Calculated properties

## Ag3PSe4 (Pmn21)
HSE06 results
calculated least direct gap: 1.31 eV
calculated band gap with spin-orbit coupling: 1.31 eV
density: 5.50 g/cm³
energy above competing phases: -21 meV/atom

## MgZnTeSe (R3m)
HSE06+D3 results
calculated least direct gap: 2.66 eV
calculated band gap with spin-orbit coupling: 2.37 eV
density: 4.63 g/cm³
energy above competing phases: 73 meV/atom

## HgZn2Te2S (Cmc21)
HSE06 results
calculated least direct gap: 1.61 eV
calculated band gap with spin-orbit coupling: 1.40 eV

## CdSbO2F (P21/c)
HSE06 results
calculated least direct gap: 3.97 eV
calculated band gap with spin-orbit coupling: 3.95 eV

## KV4O9 (Pc)
r²SCAN+U results
calculated least direct gap: 0.85 eV

## BiAsTe3 (P21/m)
HSE06 results
calculated least direct gap: 1.12 eV
calculated band gap with spin-orbit coupling: 0.39 eV

## La2CoO4 (P42/ncm)
HSE06 results
calculated least direct gap: 3.27 eV
density: 6.85 g/cm³
energy above competing phases: 41 meV/atom

## InGeO3 (P-31m)
HSE06 results
calculated least direct gap: 3.01 eV
calculated band gap with spin-orbit coupling: 2.72 eV